| compound | space group | system | functional | remark | result |
|---|---|---|---|---|---|
| InSiTe3 | P-31m, no. 162 | - | r²SCAN+rVV10 | - | energy cost of the most favourable interchange of two atoms of different species 1.92 eV |
| Bi3Sr6O | Cmc21, no. 36 | - | r²SCAN+rVV10 | - | bulk modulus K 27 GPa |
| FeCuO3 | C2/m, no. 12 | - | r²SCAN+U | - | shear modulus G 31 GPa; Young's modulus 78 GPa |
| monoclinic Ga2O3 | - | - | GLLB-SC | - | computed difference between the direct and fundamental band gaps (GLLB-SC) 0.00 eV |
| Cd4ZnS5 | R3m | - | DFT-HSE06 | - | computed band gap 2.23 eV |
| Sr7Zn2S8 | R-3m | no spin | DFT-r2SCAN | - | computed direct band gap 1.21 eV |
| VNb12Bi3O36 | P1, no. 1 | - | DFT-r2SCAN | the magnetic order is undecided | net magnetic moment μ 0.04 Bohr magnetons per atom |
| VMgO3 | Cmcm, no. 63 | - | DFT-HSE06 | without LO-TO splitting | top zone-centre optical mode 1020 cm^-1 |